First-principles data

compound	space group	system	functional	remark	result
one H2O molecule on free-standing monolayer h-BN with a divacancy	-	-	HSE06-D3(BJ) on r2SCAN+rVV10 geometries	r2SCAN+rVV10 missed its lab check on the few such cases measured; the molecule can also react with the sheet	physical adsorption energy (negative = energetically favorable) -0.198 eV
p(2×2)-O/Ir(111) (0.25 ML, fcc hollow)	-	surface Ir atom (bonded to 9 Ir, and to Cl and Ta of the adsorbate; 1.2 Å below the adsorbate-free surface's top heavy atom) beside reacted TaCl5 (split into Cl4Ta (on Ir and O) and Cl (on Ir)), coverage 0.98 per nm²	RPBE ΔSCF on r2SCAN+rVV10 geometries	its lab check passed, but had no case like this; other products may be lower	Ir 4f7/2 binding energy (referenced to the Fermi level, calibrated to one measured line) 60.64 eV; ΔE$_{B}$(Ir 4f7/2) relative to the substrate line -0.16 eV
amorphous InGaZnO$_{4}$ with a surface OH concentration of 6.9 per nm²	-	reaction O-TiCl3* + H2O → O-TiCl2(OH)* + HCl (co-reactant's ligand exchange; following O-H* + TiCl4 → O-TiCl3* + HCl; the grafted Ti is bonded to one O and one OH of the surface), 1.16 nm² cell	ωB97M-V//r2SCAN+rVV10	r2SCAN+rVV10 missed its lab check on barriers; one patch of a glass that a learned potential made	activation barrier relative to the adsorbed state 0.63 eV; E$_{TS}$ relative to separated reactants -0.19 eV; reverse activation energy from the adsorbed products 0.19 eV; overall reaction barrier, maximum energy rise from any state to a subsequent state, including product desorption 0.79 eV
a-In–Ga–Zn–O with cation ratio In:Ga:Zn = 2:2:1	-	Ga atom (bonded to 4 O at 1.83 to 1.86 Å), defect-free, quenched sample 1	LAK on r2SCAN geometries	such values missed their lab check; a learned potential made the glass	⁷¹Ga quadrupole coupling C_Q (eQV_zz/h) -13.3 MHz
Hf2 In1 Pd2	P4/mbm	-	r²SCAN	not checked against measurements; the lattice has imaginary phonons at 295 K in one or more functionals	Hf s-state weight in the summed PDOS at E$_{F}$ 4 %; percentage Hf p character of the projected density of states at the Fermi level 3 %; Hf-d fraction of the projected DOS at the Fermi energy 59 %; Pd s-state weight in the summed PDOS at E$_{F}$ 2 %; percentage Pd p character of the projected density of states at the Fermi level 5 %; Pd-d fraction of the projected DOS at the Fermi energy 14 %
a shorted capacitor of polar (Pca21) Hf0.5Zr0.5O2 (001) between W(110) electrodes	-	8 cation planes thick, ordered alloy, bcc W strained to fit the film, abrupt single-domain model, polarization counted from cubic fluorite, polarized from bottom to top, with one O moved from the film's outermost layer into the electrode at the top interface, one per 79 Å², neutral cell	r2SCAN+rVV10	not checked against measurements	relaxed vacancy–Zr nearest-neighbor distance 2.05 angstrom; relaxed vacancy–W nearest-neighbor distance 2.08 angstrom; relaxed vacancy–O nearest-neighbor distance 2.11 angstrom; relaxed vacancy–Hf nearest-neighbor distance 2.14 angstrom; distance from the moved O to the nearest W (after relaxation) 1.97 Å
amorphous HfO$_{2}$ with a surface OH density of 6.7 nm⁻²	-	I atom (bonded to Hf; accepting an H bond from O; one of 3 alike) of intact adsorbed HfI4, coverage 0.84 per nm²	PBEsol ΔSCF on r2SCAN+rVV10 geometries	not checked against measurements; one small patch, and a learned potential made the glass	I 3d5/2 binding energy minus that of I bonded to Hf in gaseous HfI$_{4}$ -2.82 eV
C1 W1	P-6m2	free-standing 1.85 nm thick (0001) film, 13 atomic layers, both faces W-terminated, 300 K, current along [1-100]	PBEsol + non-self-consistent spin-orbit coupling on rescaled r2SCAN geometries	not checked against measurements	ballistic electrical conductance per unit width with a rigid -0.2 eV shift of the Fermi level 10.0 G₀/nm; ballistic electrical conductance per unit width with a rigid -0.1 eV shift of the Fermi level 9.69 G₀/nm; ballistic electrical conductance per unit width with a rigid +0.1 eV shift of the Fermi level 7.92 G₀/nm; ballistic electrical conductance per unit width with a rigid +0.2 eV shift of the Fermi level 8.20 G₀/nm
wurtzite GaN	-	iridium replacing gallium (Ir$_{Ga}$), charge +2, no free-carrier scattering, 1e20 defects/cm³, averaged over directions	r2SCAN + T-matrix and Boltzmann transport	this method missed its lab check on dopants that give free carriers; the defect's scattering is probably a little low	κ$_{L}$ (300 K, defect IFC perturbation only) 146 W m⁻¹ K⁻¹
β-Si$_{3}$N$_{4}$	P6$_{3}$/m	vacancy–hydrogen defect pair (V$_{N}$–H$_{i}$), charge +1, spin 1/2, on the N site with 3 Si at a mean 1.73 Å, about Cs symmetry, nucleus: Si with 3 N at 1.71 to 1.73 Å, with the most spin	PBEsol on HSE06 geometries	this charge is never the stable one; the isotropic part lacks core polarization	Fermi-contact hyperfine coupling a for silicon-29 -326 MHz; anisotropic ²⁹Si hyperfine constant b (A∥ = a + 2b) -23.7 MHz
gas-phase dissociative ionization e⁻ + Rh(MeCp) → Rh + MeCp⁺ + 2 e⁻	-	-	ωB97M-V//ωB97X-D3(BJ)	not checked against measurements; a ground state's spin is unsure; an atom's spin-orbit lowering may be too small	0 K thermochemical threshold energy 11.19 eV
adsorbate-free TiN(100) versus a-Si$_{3}$N$_{4}$ with coverages of 4.3 NH$_{2}$ nm⁻² and 4.3 NH nm⁻²	-	initial uptake of RuO4 after the inhibitor benzotriazole (100 Pa; a layer with a one-molecule gap in each cell wherever it stays), precursor at 10 Pa	transition-state theory on rev-vdW-DF2//r2SCAN+rVV10 (no better than guessing on published processes)	this method missed its lab check on sticking probabilities; first steps on ideal surfaces, not a film's selectivity; one patch of a glass that a learned potential made; the slab has a lower form; this approach missed its lab check on selectivity; uptake on Si3N4 may be too low; uptake on TiN(100) is rough	base-10 logarithm of the TiN(100)-to-Si$_{3}$N$_{4}$ uptake rate ratio at 150 °C -0.1; base-10 logarithm of the TiN(100)-to-Si$_{3}$N$_{4}$ uptake rate ratio at 250 °C -0.1; base-10 logarithm of the TiN(100)-to-Si$_{3}$N$_{4}$ uptake rate ratio at 350 °C -0.3
V_Al on Al-terminated C2/m CuAl(11-1)	-	top atoms shifted to the lowest form found in the cut's own cell, cell with β = 125°	r²SCAN	not checked against measurements; this form of the face wouldn't be stable in equilibrium; the path runs obliquely to this direction	effective attempt frequency ν* (Vineyard) for migration along [1-10] 27 THz; magnitude of the imaginary frequency at the saddle point, along [1-10] 2.5 THz
OH-terminated amorphous SiO$_{2}$ (4.1 OH nm⁻²)	-	reaction O-H* + SiH(NMe2)3 → O-SiH(NMe2)2* + HNMe2 (SiH(NMe2)3 = tris(dimethylamino)silane) at a full inhibitor layer of (dimethylamino)trimethylsilane (bound by SiMe3(NMe2) + H* → SiC3H9* + C2H7N; 2.8 per nm²), 1.45 nm² cell, gas at 10 Pa	transition-state theory on rev-vdW-DF2//r2SCAN+rVV10	not checked against measurements; a higher saddle may lie on the way; an unconfirmed saddle; one patch of a glass that a learned potential made; the by-product is still bonded; the slab has a lower form; with estimated vibrations	log10 of the net turnover frequency in s⁻¹ at 150 °C, neglecting competing reactions -25.2; log10 of the net turnover frequency in s⁻¹ at 250 °C, neglecting competing reactions -21.1; log10 of the net turnover frequency in s⁻¹ at 350 °C, neglecting competing reactions -18.2
clean TiN(100) surface after uptake of 5.6 Cl atoms/nm²	-	0.71 nm² cell	r2SCAN+rVV10	-	mean Bader charge per added chlorine atom bonded to 1 Ti -0.56 e; average Cl-Ti distance for added Cl with 1 bonded Ti neighbors 2.235 angstrom
Si-I	-	silver at an interstitial site (Ag$_{i}$)	r²SCAN	may be far off, from a poor partition	Bader charge on Ag for defect charge state q = +1 -0.01 e
gas-phase electron-impact dissociative ionization AlH$_{3}$(OH$_{2}$) + e⁻ → H⁺ + AlH$_{2}$(OH$_{2}$) + 2e⁻	-	-	r2SCAN-D4//ωB97X-D3(BJ)	not checked against measurements	0 K thermochemical threshold energy 17.15 eV
gaseous Mo(C4H6)(CO)⁻	-	doublet, anion of: (butadiene)(carbonyl)molybdenum	ωB97X-D3(BJ)	a ground state's spin is unsure	smallest molybdenum–carbon internuclear separation (central atom to ligand) 1.871 angstrom; center-to-ligand d$_{max}$(Mo–C) 2.239 angstrom; C-Mo-C4H6 angle 103 degrees
H$_{2}$S/zb-ZnS(110) (one molecule per top-layer Zn, 1/3 dissociated into SH and H)	-	band of the scissor of SH2 bonded to Zn (4 modes per cell), 1.2 nm² cell	r2SCAN+rVV10	not checked against measurements	IR intensity per cell from the dynamic dipole normal to the surface 3.8 km/mol
amorphous Si$_{36}$N$_{22}$C$_{28}$H$_{54}$ (SiCN:H, [H] = 39 at.%)	-	one NH3 molecule	r2SCAN on r2SCAN+rVV10 geometries	not checked against measurements; the glass is a bond-switching model	insertion energy at the most favorable site (from the gas phase, negative when bound, median across 5 cells) -0.35 eV
single W_Si defect 5.6 Å beneath the Si-terminated ZrSi$_{2}$(021) surface	-	axes c < a < b, W relaxes off the site	rev-vdW-DF2	-	vertical position of W above the clean surface's outermost atoms -5.91 angstrom; displacement Δr of W from its nominal lattice site 0.83 angstrom; d$_{min}$(W–Si) 2.66 angstrom; d$_{min}$(W–Zr) 2.74 angstrom; partial charge on W from Bader analysis -0.25 e; maximum host-atom displacement Δr$_{max}$ 0.44 angstrom
Ru	P63/mmc	jump of one solute Sb atom into a neighboring Ru vacancy, 2.7 Å jump with fractional vector 1, 1, 0	LAK + a wind-force scattering model	the same calculation in r2SCAN missed its lab check; its sign is often wrong in transition metals	electron-wind parameter K = ρZ_wind for I ∥ jump vector, counted negative when the wind drives the atom along the electron flow 108 uOhm cm
indium gallium oxide (amorphous, 1 In per 2 Ga)	-	Ga atom (bonded to 5 O; 3.75 Å from the defect) at interstitial H (charge -1; as H on metal; nearest metals In at 1.9 Å, In at 1.9 Å, Ga at 2.7 Å, Ga at 2.8 Å and Ga at 3.3 Å)	r²SCAN	such values missed their lab check; a learned potential made the glass; usually not the lowest form at this charge	⁷¹Ga quadrupole coupling C_Q (eQV_zz/h) 22.9 MHz; quadrupolar asymmetry 0.70
reaction MoH2Cp2* + O* → MoH2(Cp)* + cyclo[CH(O)CHCHCHCH]* on Mo(110)	-	-	optB88-vdW//rev-vdW-DF2	this method puts whole depositions too far uphill	surface reaction energy ΔE, each adsorbate in its own cell -0.32 eV
C1 Mo1	P-6m2	neutral carbon-site vacancy (V$_{C}$), removed C referred to the pure element	RPBE on rescaled r2SCAN geometries	not checked against measurements	defect formation energy 1.8 eV
zinc-blende InP	F-43m	titanium–vacancy defect pair (Ti$_{In}$–V$_{In}$), in the lowest form on its migration path	HSE06	the same calculation in r2SCAN missed its lab check	lowest principal value of the defect elastic dipole, q = -2, Fermi energy at the valence-band maximum (expansion positive) -11.2 eV; middle principal elastic dipole moment at charge -2, Fermi level at VBM (sign convention: positive expands the crystal) -10.3 eV; largest elastic dipole eigenvalue at charge -2, Fermi energy at the valence-band maximum (positive if the lattice expands) -10.2 eV
8-formula-unit SrTiO$_{3}$ perovskite supercell with 1 Na substituted for Sr and 1 F for O	-	lowest arrangement found, stress-free, space group Cm	HSE06 on r2SCAN+rVV10 geometries	not checked against measurements	calculated E$_{gap}$ 3.6 eV
reconstructed fluorinated wurtzite ZnO(10-10) surface bearing F, after adsorption of 0.7 HF molecules per nm²	-	1.34 nm² cell	r2SCAN+rVV10	a rebuilt layer, which a real surface needn't reach; from a provisional projection	avg. ICOHP(O–Zn) before modification (intact back bonds, lifted surface O bound to 1 added H) -1.79 eV; average ICOHP(O–Zn) after modification over the back bonds that remain intact for a lifted surface O bound to 1 added H -2.20 eV
orthorhombic-phase (100) Hf$_{0.5}$Zr$_{0.5}$O$_{2}$ on top of a-SiO$_{2}$	-	O atom (bonded to 1 Si at 1.70 Å, 1 Zr at 2.06 Å and 1 Hf at 2.20 Å; 2.2 Å from the defect's centre; 0.1 Å into the amorphous SiO2 from the interface) at an O vacancy (charge -2; 0.3 Å into the orthorhombic Hf0.5Zr0.5O2 from the interface) in a stack	PBEsol ΔSCF on HSE06 geometries	atoms' shifts narrowly missed their lab check; one small model of the interface; the alloy is an ordered stand-in	O 1s binding energy shift with respect to the same atom without the defect -1.17 eV; initial-state contribution to the O 1s core-level shift relative to the same atom without the defect -0.75 eV; final-state contribution to the O 1s core-level shift relative to the same atom without the defect -0.42 eV
wurtzite GaN co-doped with Zn (12.5% of cation sites) and Zr (12.5% of cation sites)	-	stress-free, one quasi-random Ga36Zn6Zr6N48 cell	HSE06	not checked against measurements	k_t² 6.5 %
bromellite (BeO)	-	vanadium replacing beryllium	r2SCAN with HSE06 band edges	less sure for a partly filled d or f shell; the host's gap may be too narrow; this method missed its lab check	ε(+/2+) − E$_{v}$ 2.29 eV; E$_{c}$ − ε(+/2+) 7.28 eV; ε(0/+) − E$_{v}$ 5.41 eV; E$_{c}$ − ε(0/+) 4.16 eV; ε(−/0) − E$_{v}$ 7.54 eV; E$_{c}$ − ε(−/0) 2.02 eV
clean, flat fcc Cu(210) surface	-	primitive surface cell	r2SCAN + Boltzmann transport	this method missed its lab check	1 − p, with p the Fuchs specularity parameter (0 for specular reflection) 0.498; (ρ$_{film}$ − ρ$_{0}$)·t/2 for a thick film with two identical surfaces, averaged over current directions 6.32 μΩ cm nm; thickness-normalized surface resistivity contribution, Δρ·t per surface, thick film, [001] current direction 7.46 μΩ cm nm; thickness-normalized surface resistivity contribution, Δρ·t per surface, thick film, [1-20] current direction 5.19 μΩ cm nm; surface diffuseness 1 − p of the unrelaxed structure (0 = fully specular) 0.510; excess resistivity × film thickness per surface, thick-film limit, assuming completely diffuse surface scattering 12.70 μΩ cm nm